Simulation summary

Si(100)-(2×1):H with one H on each dimer atom, etch step (*Si)2(*SiH)SiF + HF(g) → (*Si)(*SiH)SiF2 + *SiH (HF breaking the Si-Si back bond), A = 1.18 nm² per surface cell by HSE06-D3(BJ)//r2SCAN+rVV10 (remark: not checked against measurements) → initial-state adsorption energy E$_{ads}$ (negative values indicate binding) -0.33 eV, energy of the product relative to the separated reactants -0.64 eV
β-Si$_3$N$_4$(0001) surface with 6.0 NH$_2$/nm² and 6.0 NH/nm², reaction N-H* + HfCp(NMe2)3 → N-Hf(C5H5)(NMe2)2* + HNMe2 (first ligand exchange), lateral cell area of 1.50 nm² by r2SCAN+rVV10 (remark: not checked against measurements) → binding energy before reaction (negative if bound) -0.89 eV, energy of the separated products relative to the separated reactants -0.42 eV, energy of the separated products relative to the separated reactants, at the best site found -0.50 eV, reaction energy excluding product desorption (separated reactants to adsorbed products) 0.01 eV
bare Si(001)-2×1 surface, reaction PH3(g) → PH2* + H* (dissociative adsorption; PH2 goes to the Si atom and H to the P atom) at the two atoms of one dimer (bare Si and bare P), lateral cell area of 2.36 nm² by r2SCAN+rVV10 (remark: not checked against measurements; the adsorbed state is at another site) → binding energy before reaction (negative if bound) -1.21 eV
SiO$_2$(101) surface (α-cristobalite) bearing 4.9 OH/nm² as single silanols, reaction O-HfCl3* + glycol → O-HfCl2(OCH2CH2OH)* + HCl (co-reactant's ligand exchange; following O-H* + HfCl4 → O-HfCl3* + HCl; the grafted Hf is bonded to one O and one OH of the surface), lateral cell area of 1.63 nm² by RPBE//r2SCAN+rVV10 (remark: not checked against measurements) → binding energy before reaction (negative if bound) -0.54 eV, energy of the separated products relative to the separated reactants 0.04 eV, energy of the separated products relative to the separated reactants, at the best site found -0.19 eV, reaction energy excluding product desorption (separated reactants to adsorbed products) -0.07 eV, product desorption energy 0.12 eV
H-terminated Ge(001)-(2×1), reaction BCl3(g) + H* → BCl2* + HCl(g) (exchange with a surface group; the two bonds swap partners) at a surface Ge atom, lateral cell area of 2.56 nm² by rev-vdW-DF2//r2SCAN+rVV10 (remark: not checked against measurements) → binding energy before reaction (negative if bound) -0.29 eV, energy of the separated products relative to the separated reactants 0.48 eV, reaction energy excluding product desorption (separated reactants to adsorbed products) 0.30 eV, product desorption energy 0.17 eV
clean Si(001)-2×1, with one C atom in the nearest like top site that isn't bonded to the site, reaction Si2H6(g) → Si2H5* + H* (dissociative adsorption) at the two atoms of one dimer (bare Si and bare Si), 2.36 nm² cell by rev-vdW-DF2//r2SCAN+rVV10 (remark: not checked against measurements) → binding energy before reaction (negative if bound) -0.58 eV, E(product) − E(separated reactants) -2.28 eV
amorphous InGaZnO$_4$ surface with an OH density of 6.9 nm⁻², etch step HF(g) → F (on 1 In) + H (on 1 O) (HF splitting its H-F bond, starting over In and O), A = 1.16 nm² per surface cell by HSE06-D3(BJ)//r2SCAN+rVV10 (remark: not checked against measurements; one patch of a glass that a learned potential made; the surface is metastable, as it has a lower form) → initial-state adsorption energy E$_{ads}$ (negative values indicate binding) -0.59 eV, energy of the product relative to the separated reactants -0.74 eV
α-AlF$_3$(01$\bar{1}$2) + 1 AlF$_3$, ligand transfer F* + TiCl4 → Cl* + TiFCl3, which hands Cl to the added Al atom (originally bonded to 5 F), A = 1.92 nm² per surface cell by HSE06-D3(BJ)//r2SCAN+rVV10 (remark: not checked against measurements) → initial-state adsorption energy E$_{ads}$ (negative values indicate binding) -1.55 eV, ΔE (separated reactants → separated products) 0.08 eV, E(adsorbed products) − E(separated reactants) -1.64 eV, E$_{des}$ of the gaseous product 1.72 eV
(01$\bar{1}$2) surface of InF$_3$, ligand transfer F* + GeCl4 → Cl* + GeFCl3, which hands Cl to a top In atom (originally bonded to 6 F), A = 1.17 nm² per surface cell by HSE06-D3(BJ)//r2SCAN+rVV10 (remark: not checked against measurements) → initial-state adsorption energy E$_{ads}$ (negative values indicate binding) -0.43 eV, ΔE (separated reactants → separated products) -0.27 eV, E(adsorbed products) − E(separated reactants) -0.60 eV, E$_{des}$ of the gaseous product 0.33 eV
hydroxylated m-HfO$_2$($\bar{1}$11) with 2.3 terminal and 2.3 bridging OH groups per nm², reaction O-H* + SiH2(NEt2)2 → O-SiH2(NEt2)* + HNEt2 (first ligand exchange), lateral cell area of 1.31 nm² by HSE06-D3(BJ)//r2SCAN+rVV10 (remark: not checked against measurements; the reference surface relaxed to a lower form) → binding energy before reaction (negative if bound) -1.52 eV, energy of the separated products relative to the separated reactants -0.40 eV, energy of the separated products relative to the separated reactants, at the best site found -1.71 eV
clean rutile TiO$_2$(110) surface, etch step ClF3(g) → ClF2 (on 1 O) + F (on 1 Ti) (ClF3 breaking its Cl-F bond), A = 1.15 nm² per surface cell by r2SCAN+rVV10 (remark: not checked against measurements; sensitive to the slab's thickness) → initial-state adsorption energy E$_{ads}$ (negative values indicate binding) -0.92 eV, energy of the product relative to the separated reactants -1.84 eV
bare bixbyite In$_2$O$_3$(111) surface, ligand transfer O* + BF3 → O-BF2* + F*, which hands F to a top In atom (originally bonded to 5 O), A = 1.78 nm² per surface cell by rev-vdW-DF2//r2SCAN+rVV10 (remark: not checked against measurements) → initial-state adsorption energy E$_{ads}$ (negative values indicate binding) -1.54 eV